{"compound": "Pt3Ag7", "space_group": "Pmm2", "system": "(110) surface, 9.2 Å film", "method": "vdW-DF-cx", "remark": "doubtful", "density of states within about 0.2 eV of the Fermi level [states/eV per atom]": 0.531}
{"compound": "cubic Cs2RbCrF6", "space_group": "Fm-3m", "method": "vdW-DF", "remark": "doubtful: it includes the strain energy of another functional's geometry", "energy of mixing from Rb3CrF6 and Cs3CrF6 in the Fm-3m structure [meV/atom]": -32.99}
{"compound": "trigonal BaAlSiH", "space_group": "P3m1", "method": "hybrid DFT (HSE06)", "volume [Å³/atom]": 20.9}
{"compound": "orthorhombic RbSrCl3(001)", "space_group": "Pnma", "system": "11.4 Å film", "method": "DFT (r2SCAN)", "calculated band gap [eV]": 5.34}